HSE06 on r²SCAN geometries gives an O atom (bonded to 2 In and 2 Zn; 3.39 Å from the defect) at an O vacancy with one H 3.5 Å away (charge -1; as H on metal; the missing O was bonded to 1 In and 3 Zn; the metals nearest to the vacant site are Zn at 1.5 Å, Zn at 2.0 Å, Zn at 2.1 Å, In at 2.1 Å and In at 3.5 Å) in amorphous In-Zn mixed oxide with a molar In-to-Zn ratio of 1:3 (remark: such values missed their lab check; a learned potential made the glass; it may ionize in a larger cell; metals trap two of the electrons, and in HSE06 such forms are almost never as stable as charge +1) an oxygen-17 quadrupolar coupling C_Q of -2.22 MHz.
r²SCAN on HSE06 geometries gives Rh on Zn's site in wurtzite ZnO (space group P63mc) (charge +2, spin 1/2, about Cs symmetry, nucleus: Rh with 5 O at 1.89 to 2.05 Å, part of the defect and with the most spin) a spin-up minus spin-down electron count in the atom's Voronoi cell of 0.596 electrons.
PBEsol on HSE06 geometries predicts that the O_{C}-Ti_{Si} associate in 4H-SiC (space group P6₃mc) (4H polytype, charge +1, spin 1/2, on the hexagonal site of C and the quasi-cubic site of Si, about Cs symmetry, nucleus: Si with 4 C at 1.86 to 1.91 Å, 3.24 Å from the atom with the most spin) (remark: the isotropic part lacks core polarization) has an A_iso(²⁹Si) of -45.9 MHz and an anisotropic part b of the silicon-29 hyperfine interaction (where A∥ = a + 2b) of -1.47 MHz.
binary-encounter-Bethe (BEB) theory on G0W0 levels//ωB97X-D3(BJ) predicts that gaseous HfCpCl3 (name: trichloro(cyclopentadienyl)hafnium) (remark: not checked against measurements) has a maximum total ionisation cross section by electron impact of 25.7 Å² and an E(σ_max) for electron-impact ionization of 70 eV.
HSE06 predicts that the Hf_{Al}-Hf_{Al} associate in theta-Al₂O₃ (charge +1, spin 1/2, on the Al site with 6 O at a mean 1.93 Å and the Al site with 6 O at a mean 1.93 Å, about Cs symmetry, nucleus: Hf with 6 O at 2.02 to 2.15 Å, part of the defect and with the most spin, mean of 2 alike) (remark: hardly checked against measurements for such a metal; the orbital term is left out, and may be large; the isotropic part lacks core polarization) has a principal component of A(¹⁷⁷Hf) with the smallest absolute value of -20.8 MHz, a ¹⁷⁷Hf A-tensor eigenvalue of intermediate magnitude of -39.5 MHz and a ¹⁷⁷Hf HFC principal value A_ii (greatest in magnitude) of -62.4 MHz.
r²SCAN+rVV10 predicts that a reconstruction of the clean β-phase Si₃N₄ (0001) face, decorated with 5.3 chlorine adatoms per nm² (1.50 nm² cell) (remark: a rebuilt layer, which a real surface needn't reach) has a valence-band maximum (VBM) of the upper half-slab on the absolute vacuum scale of -6.71 eV and a conduction band minimum of the slab's upper half relative to vacuum of -5.70 eV.
DD-PBE0 gives hydrogen interstitial (H_i) in a-In-Hf-Zn-O with In:Hf:Zn = 3:1:2 (145-atom sample no. 1, Fermi level at the conduction band minimum, against ½H2) (remark: a learned potential made the glass; not checked against measurements) a min. E_f over sites (charge state +1) of -0.47 eV, a formation energy at the energetically preferred site for net charge -1, taking only the hydride form for the -1 state of -0.21 eV and a minimum formation energy across sites in the -1 charge state (O–H configuration with two electrons trapped nearby) of -0.99 eV.
harmonic transition-state theory on rev-vdW-DF2 gives the reaction Pt(CH2CHCH2)2* → Pt(CH2CHCH2)* + CH2CHCH2* on Si-terminated PtSi(011) (axes b < a < c) precovered with 5.7 I per nm² (1.58 nm² cell) (remark: this method missed its lab check on clean surfaces' barriers; the surface itself rearranges; the layer rearranges into a higher form than its reference, and a lower one may exist; an adsorbed state may be short-lived; may be too fast, as any rise to the separated fragments isn't counted) a log₁₀ of the forward rate constant k_f (s⁻¹) at 200 °C of 10.6, a log₁₀ of the forward rate constant k_f (s⁻¹) at 300 °C of 11.0 and a log₁₀ of the forward rate constant k_f (s⁻¹) at 400 °C of 11.4.
r²SCAN gives Pt on Ru's site in amorphous Ru70Ta30 (mean over sites) (remark: not checked against measurements; a learned potential made the glass) a site-substitution energy against elemental bulk Pt and Ru of -0.44 eV.
HSE06 ΔSCF on r²SCAN geometries gives an O atom (neighbours Zn at 1.94 Å (which has 4 O), Zn at 2.02 Å (4 O), Zn at 2.13 Å (3 O), In at 2.15 Å (5 O); 2.59 Å from the defect) at an O vacancy (charge 0; the missing O was bonded to 1 In and 3 Zn; nearest metals Zn at 1.5 Å, Zn at 1.6 Å, Zn at 1.6 Å, In at 2.4 Å and Zn at 3.6 Å) in amorphous In-Ga-Zn-O (In:Ga:Zn = 1:1:4) (remark: not checked against measurements; a learned potential made the glass) an O 1s core-level binding energy shift relative to the O average in the defect-free film of 0.02 eV.
r²SCAN predicts that an In atom (neighbours O at 2.13, 2.15, 2.16, 2.16 and 2.22 Å; H at 2.01 Å; nearest metal In at 3.19 Å; 2.01 Å from the defect) at an O vacancy holding one H (charge -1; as H on metal; the missing O was bonded to 3 In; nearest metals In at 2.0 Å, In at 2.1 Å, In at 2.3 Å, In at 3.1 Å and In at 3.3 Å) in amorphous In-Ga-Zn-O (In:Ga:Zn = 4:1:1) (remark: such values missed their lab check, which had only other elements; a learned potential made the glass; metals trap two of the electrons, and in HSE06 such forms are almost never as stable as charge +1; includes a lasting rearrangement of the glass) has a ¹¹⁵In quadrupolar coupling constant C_Q of -89 MHz and a η_Q of 0.64.
rev-vdW-DF2 predicts that the reaction Ru(CH2CHCHCH2)(PhEt)* → Ru(CH2CHCHCH2)* + PhEt* on Ru(0001) precovered with 0.6 PhEt per nm² (1.59 nm² cell, PhEt: ethylbenzene) has a d_TS(Ru-C), breaking bond of 2.90 Å, an abs(ν_imag) at the TS, rigid slab of 30 cm-1 and a zero-point vibrational energy correction to the forward reaction barrier of -0.01 eV.
transition-state theory on r²SCAN+rVV10 gives one adsorbed P atom on the bare (100) surface of ZrN (remark: this method missed its lab check on barriers; the program warned about an electronic state) a hop frequency per pathway in the easiest direction at 25 °C of 3.4e-10 s⁻¹, a hop frequency per pathway in the easiest direction at 100 °C of 1e-05 s⁻¹, a hop frequency per pathway in the easiest direction at 250 °C of 1.4 s⁻¹ and a hop frequency per pathway in the easiest direction at 400 °C of 980 s⁻¹.
HSE06 predicts that a Sb_{N} center in 2H-AlN (charge +2, spin 1, about Cs symmetry, nucleus: N with 4 Al at 1.85 to 1.92 Å, 3.15 Å from the atom with the most spin, mean of 2 alike) has a smallest-magnitude principal value of the ¹⁴N hyperfine tensor of 3.69 MHz, a principal component of A(¹⁴N) with the second-largest magnitude of 3.71 MHz, a largest-magnitude principal value of the ¹⁴N hyperfine tensor of 11.5 MHz and a part of the ¹⁴N hyperfine constant a_iso due to core-electron spin polarization of -2.50 MHz.
r²SCAN gives a Zn atom (bonded to 4 O; 3.33 Å from the defect) at interstitial H (charge +1; as a hydroxyl; nearest metals Zn at 2.3 Å, Zn at 2.3 Å, Zn at 2.5 Å, Zn at 2.6 Å and Zn at 2.6 Å) in amorphous Ga-Zn mixed oxide with a molar Ga-to-Zn ratio of 1:5 (remark: such values missed their lab check; a learned potential made the glass) a zinc-67 quadrupolar coupling C_Q of 23.8 MHz and a η_Q of 0.66.
HSE06 predicts that a Si vacancy near the 4H-SiC/nitrided SiO₂ interface, polar faces (3.8 Å into the 4H-SiC from interface 2, the C face, (000-1), of 4H-SiC against nitrided SiO2, at a site bonded to 4 C, Fermi level at the VBM of 4H-SiC, against Si) (remark: one site in one model; the defect moves or rebonds away from this site; its rebonding leaves an atom further out short of a bond; not checked against measurements) has a defect formation energy in charge state +2 of 3.99 eV and a defect formation energy in charge state +1 of 5.21 eV.
r²SCAN+rVV10 gives an O atom (bonded to N of the surface) of reacted O2 (split into O (on N) and O (on Si)) on amorphous Si2N2O with 1.7 NH2, 3.4 OH and 3.4 NH per nm² (coverage 0.85 per nm²) (remark: one small patch, and a learned potential made the glass; the surface is metastable, as it has a lower form; other products may be lower) an oxygen–nitrogen bond distance to the surface of 1.32 Å and a height h above the top non-H atom of the adsorbate-free slab of -2.6 Å.
r²SCAN predicts that an In atom (bonded to 6 O; to 5 O without the defect; 2.55 Å from the defect) at interstitial H (charge -1; as a hydroxyl; nearest metals Ga at 2.4 Å, In at 2.5 Å, In at 2.6 Å, Ga at 2.6 Å and Ga at 2.8 Å) in amorphous In-Ga mixed oxide with a molar In-to-Ga ratio of 1:1 (remark: not checked against measurements; a learned potential made the glass; it may ionize in a larger cell; metals trap two of the electrons, and in HSE06 such forms are almost never as stable as charge +1; includes a lasting rearrangement of the glass; without the cell's charged background, about 0.2 eV higher per unit of positive charge; with the core hole its sign may differ) has an initial-state chemical shift of the In 1s binding energy from its mean in the defect-free film of -0.66 eV and an initial-state ΔBE(In 1s) vs. the same atom without the defect of -0.44 eV.
LC-ωPBE-D3(BJ)/SMD//B3LYP-D4 gives the aqueous reaction in which HF breaks the Ge-Ge bond of the Ge model cluster Ge(OH)F₂-GeH₃ (3 further explicit waters, etchant at 1 mol/L, associative path) (remark: this method missed its lab check; ωB97M-V's barriers for Ge and SiGe are far above those from measured etch rates) a free energy of activation ΔG_act (25 °C, max. rise from reactants or any prior minimum) of 202.3 kJ/mol and a log10(k_Eyring/s⁻¹) per bond at 25 °C with 1 mol/L etchant of -22.7.
r²SCAN predicts that GaAs (F-43m) with F on 6.25% of the As sites (1.4×10²¹ cm⁻³) (periodic array of neutral dopants, at the undoped r2SCAN lattice, site symmetry mm2, no spin-orbit coupling) (remark: not checked against measurements; the host is distorted throughout the cell; one dopant per cell can't show mixed charge states) has a host-band free-carrier count per dopant of 0.00.
RPBE gives diffusion of the interstitial F in bulk CsCl-type NiAl (remark: not checked against measurements) a migration activation energy of 0.30 eV.
LAK on r²SCAN geometries gives an O atom (bonded to 2 Ga and 1 Zn; 3.19 Å from the defect) at an O vacancy (charge +2; the missing O was bonded to 1 In, 1 Ga and 1 Zn; nearest metals Zn at 2.5 Å, In at 2.8 Å, Ga at 2.9 Å, Ga at 3.2 Å and Zn at 3.3 Å) in amorphous In-Ga-Zn-O (In:Ga:Zn = 1:2:1) (remark: such values missed their lab check; a learned potential made the glass) an oxygen-17 quadrupolar coupling C_Q of 3.59 MHz.
rev-vdW-DF2 predicts that SiHBr₃* → SiHBr₂* + Br* on Si-terminated HfSi(210) (b < c < a) (remark: not checked against measurements) has a ΔE_r (each adsorbed species calculated separately) of -0.95 eV.
ωB97M-V/SMD//B3LYP-D4 predicts that the first transition state in the aqueous cleavage of the Si-O bond of Si(OH)3-OAl(OH)2(H2O) (a cluster model of a silicate of Al) by HF (3 further explicit waters, etchant at 1 mol/L, associative path; at this point: Si-F forms) has a Wiberg index of the scissile Si–O bond to the leaving group of 0.78, an IAO charge on the central Si atom of 1.89 e, a leaving-oxygen IAO charge of -1.08 e and a Wiberg bond index of the forming Si–F bond of 0.28.